DFT results

## a-SiO2 with a surface OH coverage of 4.1 per nm², reaction O-H* + Ru(chd)(CO)3 → O-Ru(CO)3(chd·H)* (Ru(chd)(CO)3 = tricarbonyl(1,3-cyclohexadiene)ruthenium) at a full inhibitor layer of acetic acid (bound by AcOH + OH* → C2H3O2* + H2O; 3.4 per nm²), supercell area 1.45 nm², p_gas = 10 Pa
transition-state theory on r2SCAN+rVV10 results
remark: not checked against measurements; one patch of a glass that a learned potential made; the slab has a lower form; with estimated vibrations
log10 of the prefactor of the reaction from the adsorbed state in s⁻¹ (250 °C): 12.5
log10 of the rate constant of the reaction from the adsorbed state in s⁻¹ (250 °C): -16.9

## clean Ru(0001), reaction RuO4 → RuO3* + O* at a full inhibitor layer of hexanethiol (bound by HexSH → C6H13S* + ½ H2; 5.7 per nm²), supercell area 1.57 nm², p_gas = 10 Pa
transition-state theory on r2SCAN+rVV10 results
remark: not checked against measurements; each molecule is taken to wait as the bound ion; from a constrained structure, not a true saddle; other bonds change too; the adsorbed precursor is ionized, so this holds only at about one per cell; the inhibitors move aside, over an unknown barrier; the top may be a constrained point on the way into the layer; with estimated vibrations
log10 of the prefactor of the reaction from the adsorbed state in s⁻¹ (250 °C): 12.1
log10 of the rate constant of the reaction from the adsorbed state in s⁻¹ (250 °C): 2.8

## clean W(110), reaction HfCl4 → HfCl3* + Cl* at a full inhibitor layer of butanal (bound by butanal → C4H7O* + ½ H2; 4.0 per nm²), less one molecule per cell,, supercell area 1.48 nm², p_gas = 10 Pa
transition-state theory on r2SCAN+rVV10 results
remark: not checked against measurements; with estimated vibrations
log10 of the prefactor of the reaction from the adsorbed state in s⁻¹ (250 °C): 13.1
log10 of the rate constant of the reaction from the adsorbed state in s⁻¹ (250 °C): 12.1

## amorphous Al2O3 with 7.2 OH per nm², reaction MoCl5 → MoCl4* + Cl* at a full inhibitor layer of methanethiol (bound by MeSH + OH* → CH3S* + H2O; 4.5 per nm²), 1.11 nm² cell, gas at 10 Pa
transition-state theory on r2SCAN+rVV10 results
remark: not checked against measurements; from a constrained structure, not a true saddle; one patch of a glass that a learned potential made; the slab has a lower form; with estimated vibrations
log10 of the prefactor of the reaction from the adsorbed state in s⁻¹ (400 °C): 13.2
log10 of the rate constant of the reaction from the adsorbed state in s⁻¹ (400 °C): -1.7